r2SCAN+rVV10 predicts that a (312)-oriented surface of tetragonal digallium pentatelluride in No. 124 (remark: perhaps lowered by a distortion) has a surface energy per unit area of 0.26 J/m².
strained cells' stresses (r2SCAN+rVV10) predicts that orthorhombic Sn3Te2Se in No. 62 has a longitudinal modulus used as AMSET input of 48 GPa.
PBEsol gives cubic YRuIrSn in No. 216 an enthalpy of formation of -0.48 eV/atom.
rev-vdW-DF2 gives monoclinic HfSe4 in No. 11 a cell volume per atom of 25.6 Å3/atom.
Boltzmann equation in PET-OMat, on a structure that the potential relaxed and DFT didn't predicts that hexagonal CsGdO2 in No. 194 (temperature: 300) has an average phonon thermal conductivity at room temperature from Boltzmann transport with an ML potential of 3.83 W/(m·K), a lattice thermal conductivity along the most conductive direction at room temperature from the Boltzmann transport equation with a machine-learned potential of 4.46 W/(m·K), a smallest principal value of the MLIP-based BTE lattice thermal conductivity tensor at room temperature of 2.59 W/(m·K), a max-to-min anisotropy ratio of the phonon thermal conductivity at room temperature from BTE calculations with a machine-learned force field of 1.72, a directionally averaged lattice thermal conductivity κL of the isotopically pure crystal at room temperature from the phonon BTE with an ML potential of 3.84 W/(m·K) and a mean relative phonon linewidth at room temperature (BTE, machine-learning potential) of 4.02 %.
r2SCAN+U predicts that rhombohedral MgVO2 in No. 166 has a cell volume per atom of 9.7 Å3/atom.
r2SCAN+U predicts that rhombohedral tungsten(III) oxide in No. 167 has a mass per unit volume of 11.84 g/cm3 and a formation energy ΔEcp relative to the most competing phases of 275 meV per atom.
r²SCAN gives a (001)-oriented surface of tetragonal Ti5MoGa2H2 in No. 123 a surface energy per unit area of 2.09 J/m².
r2SCAN with the gap of HSE06, with independent particles gives cubic IrSbTe in No. 198 a 365 nm k value of the film of 2.82 and a real part of the film's complex refractive index at 365 nm of 4.28.
strained cells' stresses (r2SCAN) gives rhombohedral Au3InO6 in No. 166 (temperature: 900, bands: hse06, carriers: electrons, doping: 19) a longitudinal modulus used as AMSET input of 63 GPa.
r2SCAN+rVV10 gives orthorhombic TlGaO2 in No. 46 an enthalpy of formation of -1.61 eV/atom.
HSE06 predicts that CaO in P63/mmc has an enthalpy of formation of -2.92 eV/atom. When CaO (Fm-3m) is measured, the formation enthalpy is -635.09 kJ/mol, or -3.2911 eV/atom.
r²SCAN gives orthorhombic VPd2 in No. 71 a net magnetic moment μ of 0.00 Bohr magnetons per atom.
Boltzmann transport at a constant relaxation time (r2SCAN's bands fitted to HSE06's, with spin-orbit coupling) gives trigonal ZrMoTe2S2 in No. 164 (temperature: 300, bands: hse06) an undoped Seebeck coefficient at room temperature of -87 μV/K.
HSE06+D3 predicts that tetragonal ordered Cd0.5Zn0.5In2SnAs4 in No. 111 has a mass per unit volume of 5.77 g/cm3.
r2SCAN, with independent particles predicts that cubic Hf2Rh3IrZn2 in No. 224 has a 365 nm k value of the film of 2.07 and a real part of the film's complex refractive index at 365 nm of 3.14.